Within r²SCAN+rVV10 with HSE06 band edges, Ca4As2O (001) deposited on Y2SiO5 (10-1) is found to have a valence band offset (Ca4As2O relative to Y2SiO5) of 3.91 eV and a conduction band offset (Ca4As2O relative to Y2SiO5) of -0.80 eV.
tetragonal ZrO2 (100) deposited on YBO3 (100) was studied in r²SCAN+rVV10 with HSE06 band edges, where its valence band offset (ZrO2 relative to YBO3) equals 0.53 eV and its conduction band offset (ZrO2 relative to YBO3) equals -0.89 eV.
HfPdSn (110) deposited on TmNiSb (110) was studied in r²SCAN+rVV10 with HSE06 band edges (remark: 4f levels left out), where its valence band offset (HfPdSn relative to TmNiSb) equals 0.03 eV and its conduction band offset (HfPdSn relative to TmNiSb) equals 0.23 eV.
Fm-3m Ba2MgWO6(110) on Ia-3d Y3Al5O12(110) was studied in r²SCAN+rVV10 with HSE06 band edges, where its valence band offset (Ba2MgWO6 relative to Y3Al5O12) equals -0.02 eV and its conduction band offset (Ba2MgWO6 relative to Y3Al5O12) equals -1.98 eV.
Within r²SCAN+rVV10 with HSE06 band edges, R-3m BaTiF6(01-12) on R-3c InBO3(10-14) is found to have a valence band offset (BaTiF6 relative to InBO3) of -1.83 eV and a conduction band offset (BaTiF6 relative to InBO3) of 0.05 eV.
Within r²SCAN+rVV10 with HSE06 band edges, P-3m1 La2O3(01-11) on P63mc AlN(11-20) is found to have a valence band offset (La2O3 relative to AlN) of -1.02 eV and a conduction band offset (La2O3 relative to AlN) of -1.39 eV.
P-3m1 SnSe2(0001) on R3m GeTe(11-20) was studied in r²SCAN+rVV10 with HSE06 band edges, where its valence band offset (SnSe2 relative to GeTe) equals -0.97 eV and its conduction band offset (SnSe2 relative to GeTe) equals -0.41 eV.
I-4 ZnAl2Te4(100) on Pca21 PtGeSe(010) was studied in r²SCAN+rVV10 with HSE06 band edges, where its valence band offset (ZnAl2Te4 relative to PtGeSe) equals -0.16 eV and its conduction band offset (ZnAl2Te4 relative to PtGeSe) equals 1.14 eV.
CuAlSe2 (103) deposited on CdP2 (100) was studied in r²SCAN+rVV10 with HSE06 band edges, where its valence band offset (CuAlSe2 relative to CdP2) equals -0.41 eV and its conduction band offset (CuAlSe2 relative to CdP2) equals -0.22 eV.
Within r²SCAN+rVV10 with HSE06 band edges, R-3m TlBiS2(10-11) on P42/mnm SnO2(100) is found to have a valence band offset (TlBiS2 relative to SnO2) of 2.96 eV.
P42/mmc PtS(112) on R-3 CaMgC2O6(10-14) was studied in r²SCAN+rVV10 with HSE06 band edges, where its valence band offset (PtS relative to CaMgC2O6) equals 3.47 eV and its conduction band offset (PtS relative to CaMgC2O6) equals -2.16 eV.
Within r²SCAN+rVV10 with HSE06 band edges, P42/mnm MgTa2O6(100) on P-4m2 HgCdTe2(001) [zincblende (100)] is found to have a valence band offset (MgTa2O6 relative to HgCdTe2) of -3.35 eV and a conduction band offset (MgTa2O6 relative to HgCdTe2) of 0.66 eV.
CaCN2 (01-12) deposited on CaHBr (001) was studied in r²SCAN+rVV10 with HSE06 band edges, where its valence band offset (CaCN2 relative to CaHBr) equals 2.02 eV and its conduction band offset (CaCN2 relative to CaHBr) equals 1.72 eV.
InGaAs2 (112) [zincblende (110)] deposited on Bi2O2Se (103) was studied in r²SCAN+rVV10 with HSE06 band edges, where its valence band offset (InGaAs2 relative to Bi2O2Se) equals 0.76 eV.
AgInSe2 (110) deposited on AgAlTe2 (110) was studied in r²SCAN+rVV10 with dielectric-dependent hybrid r²SCAN band edges (remark: not checked against measurements), where its valence band offset (AgInSe2 relative to AgAlTe2) equals -0.29 eV and its conduction band offset (AgInSe2 relative to AgAlTe2) equals -1.53 eV.
Within r²SCAN+rVV10 with HSE06 band edges, Pnma YFeO3(001) on I4mm BaSrTi2O6(100) [perovskite (110)] is found to have a valence band offset (YFeO3 relative to BaSrTi2O6) of 0.72 eV and a conduction band offset (YFeO3 relative to BaSrTi2O6) of 1.05 eV.
Within r²SCAN+rVV10 with HSE06 band edges, RbH (100) deposited on GeS (100) is found to have a valence band offset (RbH relative to GeS) of -0.62 eV and a conduction band offset (RbH relative to GeS) of 1.59 eV.
Within r²SCAN+rVV10 with HSE06 band edges, PtP2 (110) deposited on TbNiSb (110) (remark: 4f levels left out) is found to have a valence band offset (PtP2 relative to TbNiSb) of -0.59 eV and a conduction band offset (PtP2 relative to TbNiSb) of 0.72 eV.
Within r²SCAN+rVV10 with HSE06 band edges, Bi2O2S (110) deposited on Cs2ZrCl6 (111) is found to have a valence band offset (Bi2O2S relative to Cs2ZrCl6) of 2.42 eV.
Within DFT-HSE06, CdSnAs2 (110) deposited on InGaAs2 (112) [zincblende (110)], coincidence cell 3 (remark: not checked against measurements) is found to have a valence band offset (CdSnAs2 relative to InGaAs2) of 0.03 eV and a conduction band offset (CdSnAs2 relative to InGaAs2) of -0.37 eV.
AuBr (001) deposited on CrN (100) was studied in r²SCAN+rVV10 with HSE06 band edges, where its valence band offset (AuBr relative to CrN) equals -0.76 eV and its conduction band offset (AuBr relative to CrN) equals 0.13 eV.
R-3m MgAl2Se4(0001) on I4/mmm Na2HgO2(001) was studied in r²SCAN+rVV10 with HSE06 band edges, where its valence band offset (MgAl2Se4 relative to Na2HgO2) equals -0.54 eV and its conduction band offset (MgAl2Se4 relative to Na2HgO2) equals -1.37 eV.
LaCuO2 (01-12) deposited on La2O2S (01-11) was studied in r²SCAN+rVV10 with HSE06 band edges, where its valence band offset (LaCuO2 relative to La2O2S) equals 0.02 eV and its conduction band offset (LaCuO2 relative to La2O2S) equals -0.25 eV.
TbPO4 (100) deposited on La2O2Te (101) was studied in r²SCAN+rVV10 with HSE06 band edges (remark: 4f levels left out), where its valence band offset (TbPO4 relative to La2O2Te) equals -4.28 eV and its conduction band offset (TbPO4 relative to La2O2Te) equals 1.01 eV.
Within r²SCAN+rVV10 with HSE06 band edges, P212121 BaGeO3(001) on Fm-3m MgO(100) is found to have a valence band offset (BaGeO3 relative to MgO) of -2.14 eV and a conduction band offset (BaGeO3 relative to MgO) of -3.33 eV.
CdF2 (110) deposited on ZnSnF6 (01-12) was studied in r²SCAN+rVV10 with HSE06 band edges, where its valence band offset (CdF2 relative to ZnSnF6) equals 3.35 eV and its conduction band offset (CdF2 relative to ZnSnF6) equals 2.25 eV.
Within r²SCAN+rVV10 with HSE06 band edges, Sr2TiO4 (001) deposited on BaO (100) is found to have a valence band offset (Sr2TiO4 relative to BaO) of -0.77 eV and a conduction band offset (Sr2TiO4 relative to BaO) of -0.46 eV.
AlInAs2 (112) [zincblende (110)] deposited on AgInS2 (110), coincidence cell 3 was studied in r²SCAN+rVV10 with HSE06 band edges (remark: not checked against measurements), where its valence band offset (AlInAs2 relative to AgInS2) equals 0.80 eV and its conduction band offset (AlInAs2 relative to AgInS2) equals 0.74 eV.
Within r²SCAN+rVV10 with HSE06 band edges, YOF (0001) deposited on Ca2Si (100) is found to have a valence band offset (YOF relative to Ca2Si) of -5.91 eV and a conduction band offset (YOF relative to Ca2Si) of 0.07 eV.
BaMg2P2 (0001) deposited on trigonal La2O3 (0001) was studied in r²SCAN+rVV10 with HSE06 band edges, where its valence band offset (BaMg2P2 relative to La2O3) equals 2.22 eV and its conduction band offset (BaMg2P2 relative to La2O3) equals -1.30 eV.
BaTe2 (112) deposited on GaAs (110) was studied in r²SCAN+rVV10 with HSE06 band edges, where its valence band offset (BaTe2 relative to GaAs) equals 0.31 eV and its conduction band offset (BaTe2 relative to GaAs) equals 0.09 eV.
Ge (110) deposited on Si (110), coincidence cell 3 was studied in r²SCAN+rVV10, where its valence band offset (Ge relative to Si) equals 0.75 eV. As measured, the interface of Si with Ge has a valence band offset of 0.4 eV (in size, (111) face, Si deposited on cleaved Ge(111), photoemission).